B2GP-PLYP-D3(BJ)//ωB97X-D3(BJ) run on gas-phase ion-pair dissociation e⁻ + C₂H₅Cl → CH₂ClCH₂⁺ (rearranged) + H⁻ + e⁻, parent molecule: chloroethane (remark: not checked against measurements) finished: minimum energy thermochemically required for the reaction at 0 K = 11.33 eV
transition-state theory on HSE06-D3(BJ)//r²SCAN+rVV10 run on amorphous Si₃N₄ with 4.3×10¹⁴ cm⁻² NH₂ and 4.3×10¹⁴ cm⁻² NH, reaction N-H* + Ge2H6 → N-GeH3* + GeH4, 1.16 nm² cell, gas at 10 Pa (remark: r2SCAN+rVV10 missed its lab check on sticking probabilities; its edge-sharing tetrahedra may be unusually reactive; one patch of a glass that a learned potential made; the slab has a lower form) finished: log₁₀ of the net reaction rate per surface site (s⁻¹) at 150 °C, side reactions ignored = -9.7, log₁₀ of the net reaction rate per surface site (s⁻¹) at 250 °C, side reactions ignored = -7.8, log₁₀ of the net reaction rate per surface site (s⁻¹) at 350 °C, side reactions ignored = -6.5, log₁₀ of the net reaction rate per surface site (s⁻¹) at 450 °C, side reactions ignored = -5.5
PBEsol on HSE06 geometries run on rocksalt MgO, N at the O position, charge 0, spin 1/2, about D3d symmetry, nucleus: O with 6 Mg at 2.10 Å, 5.94 Å from the atom with the most spin, mean of 6 alike finished: isotropic hyperfine interaction with the oxygen-17 nucleus = -0.30 MHz, anisotropic ¹⁷O hyperfine coupling constant b (A∥ = a + 2b) = -0.52 MHz, e²qQ/h for ¹⁷O = -0.09 MHz, net unpaired spin inside the atomic Voronoi polyhedron = 0.003 electrons
GGA-PBEsol run on NiAl (Pm-3m), under a constant hydrostatic pressure of 4 GPa, in tension along [111], other stresses relaxed, stress and strain counted from the hydrostatic state (remark: past the first instability in r2SCAN) finished: true tensile stress at 30% strain = 25.5 GPa
a mean-field microkinetic model on r²SCAN+rVV10//rev-vdW-DF2 (worse than guessing on published processes) run on AB-type thermal ALD process for Mo₃Si on Si-terminated Mo₃Si(110) (A = Mo(N(CH₃)₂)4, B = Si₂H₆), doses: 10 Pa for 2 s then 100 Pa for 10 s, with 5 s purges (remark: this model missed its lab check; growth from the precursor alone may be false; the model has no sink for the precursor's carbon, so any that stays limits growth; saturation is unsure, as dense layers rebuild the surface; self-limited growth, off the film's composition, with solid C favoured; the precursor alone deposits more if its residues can form a compound; growth that counts as self-limited may still rise with the dose) finished: net areal density of Mo atoms added per cycle at 300 °C = 2.0 atoms/nm², net areal density of Si atoms added per cycle at 300 °C = 4.0 atoms/nm², net areal density of Mo atoms added per cycle at 400 °C = 0.88 atoms/nm², net areal density of Si atoms added per cycle at 400 °C = 1.8 atoms/nm²
optB88-vdW//r²SCAN+rVV10 run on bare Ru(0001) slab, reaction HfCp(NMe2)3 → C11H22HfN3* + H* (by C-H scission; HfCp(NMe2)3 = (cyclopentadienyl)tris(dimethylamido)hafnium) at a full inhibitor layer of isopropanol (bound by iPrOH → C3H7O* + ½ H2; 3.8 per nm²), less one molecule per cell,, 1.57 nm² cell (remark: not checked against measurements; an unconfirmed saddle; the inhibitors move aside, over an unknown barrier) finished: TS energy relative to separated reactants = -0.65 eV, reaction barrier from the adsorbed state = 0.54 eV, transition-state energy difference between the inhibited and uninhibited surfaces (inhibited − uninhibited, each at its best site) = 1.52 eV
ωB97M-V//ωB97X-D3(BJ) run on gas-phase dissociation GeH2(NH3)⁺ → GeH2⁺ (as loosely held pieces) + NH3 (remark: not checked against measurements) finished: dissociation energy (T = 0 K) = 2.27 eV
HSE06 on r²SCAN+rVV10 geometries run on P21/c HfO₂, clamped to the polar phase's (111) plane at +2% biaxial strain, in its own lowest orientation (remark: not checked against measurements) finished: computed bandgap = 5.91 eV